Calculated properties

gallium zinc oxide (amorphous, 1 Ga per 1 Zn), O atom (neighbours Zn at 1.97 Å (which has 4 O), Ga at 1.99 Å (3 O), Ga at 2.01 Å (4 O), Zn at 2.11 Å (4 O); 4.8 Å from the defect) at an O vacancy holding one H (charge 0; as H on metal; the missing O was bonded to 2 Ga and 1 Zn; nearest metals Ga at 1.8 Å, Zn at 2.0 Å, Ga at 2.9 Å, Zn at 3.0 Å and Zn at 3.1 Å) | HSE06 on r2SCAN geometries (remark: a learned potential made the glass; this form is never the stable one in HSE06) | s-projected atomic spin population (PAW sphere) 0.008 electrons | np↑ − np↓ within the atomic PAW sphere 0.054 electrons
indium zinc oxide (amorphous, 1 In per 5 Zn), Zn atom (neighbours O at 1.92, 1.95 and 1.96 Å; H at 1.72 Å; nearest metal Zn at 2.84 Å; 1.72 Å from the defect) at interstitial H (charge 0; as H on metal; nearest metals Zn at 1.7 Å, Zn at 1.7 Å, Zn at 2.5 Å, Zn at 2.9 Å and Zn at 3.0 Å) | HSE06 on r2SCAN geometries (remark: a learned potential made the glass; the structure isn't a minimum in HSE06; this form is never the stable one in HSE06) | s-projected atomic spin population (PAW sphere) -0.007 electrons | np↑ − np↓ within the atomic PAW sphere 0.013 electrons | on-site d spin population (PAW sphere) 0.044 electrons
amorphous 3:2:1 indium-gallium-zinc oxide, In atom (neighbours O at 2.08, 2.14, 2.16, 2.16 and 2.25 Å; nearest metal Zn at 3.07 Å; 4.17 Å from the defect) at an O vacancy holding one H (charge 0; as H on metal; the missing O was bonded to 1 In, 1 Ga and 1 Zn; nearest metals Zn at 1.9 Å, Ga at 1.9 Å, In at 2.2 Å, Ga at 3.3 Å and Ga at 3.8 Å) | LAK on r2SCAN geometries (remark: a learned potential made the glass; this form is never the stable one in HSE06) | s-projected atomic spin population (PAW sphere) 0.004 electrons | np↑ − np↓ within the atomic PAW sphere 0.003 electrons | on-site d spin population (PAW sphere) 0.001 electrons
amorphous InGaZnO4 with a low mass density of 4.75 g cm⁻³, In atom (neighbours O at 2.04, 2.07, 2.14, 2.16 and 2.30 Å; nearest metal Ga at 2.99 Å; 3.68 Å from the defect) at an O vacancy holding one H (charge 0; as H on metal; the missing O was bonded to 2 In and 1 Ga; nearest metals Ga at 1.7 Å, In at 2.7 Å, Zn at 3.3 Å, Ga at 3.3 Å and In at 3.4 Å) | LAK on r2SCAN geometries (remark: a learned potential made the glass) | s-projected atomic spin population (PAW sphere) 0.002 electrons | np↑ − np↓ within the atomic PAW sphere 0.001 electrons | on-site d spin population (PAW sphere) 0.000 electrons